Computed values

DFT-HSE06 predicts that the Re_Y defect in orthorhombic yttrium fluoride (remark: this charge state isn't settled) has a shortest Re–F separation, defect charge +1 of 1.95 Å, a displacement of Re from the lattice site in charge state +1 of 0.47 Å, a shortest Re–F separation, defect charge 0 of 1.99 Å, a displacement of Re from the lattice site in charge state 0 of 0.61 Å, a shortest Re–F separation, defect charge -1 of 2.35 Å and a displacement of Re from the lattice site in charge state -1 of 0.08 Å.